Simulation summary

[SevenNet-l3i5+D3(BJ) (machine-learned potential)] ZnSiN₂ (zinc silicon nitride) (R3m), -1.5% biaxial strain parallel to (0001): strain energy = 6.087 meV per atom, mean in-plane stress σ∥ (positive = tensile) = -6.291 GPa
[MACE-MPA-0 (machine-learned potential)] Rb (rubidium) (Im3̄m), +0.8% biaxial strain parallel to (111): strain energy = 0.299 meV per atom, mean in-plane stress σ∥ (positive = tensile) = 0.069 GPa
[optB88-vdW] hexagonal graphite (carbon), +2.4% biaxial strain parallel to (0001): strain energy = 36.32 meV per atom, mean in-plane stress σ∥ (positive = tensile) = 26.22 GPa
[DFT-r2SCAN] ferroelectric sodium nitrite, +1% biaxial (010) strain at constant perpendicular cell length: strain energy = 0.142 meV per atom, mean in-plane stress σ∥ (positive = tensile) = 0.646 GPa
[PET-MAD-S 1.6 (machine-learned potential)] fluorite-type strontium chloride (Fm3̄m), +0.5% biaxial strain parallel to (110): strain energy = 0.254 meV per atom, mean in-plane stress σ∥ (positive = tensile) = 0.281 GPa
[LAK] zinc-blende GaAs (F-43m), +3% biaxial strain in the (001) plane: strain energy = 14.85 meV per atom, mean in-plane stress σ∥ (positive = tensile) = 3.215 GPa
[DFT-r2SCAN] cubic BAs (F-43m), -2.25% uniaxial strain along [110]: strain energy = 7.375 meV per atom, uniaxial stress (tension positive) = -7.728 GPa
[PET-OMAD-S (machine-learned potential)] YGaN2 (P-4m2), -3% biaxial strain in the (001) plane, other dimensions held: strain energy = 27.28 meV per atom, mean in-plane stress σ∥ (positive = tensile) = -10.38 GPa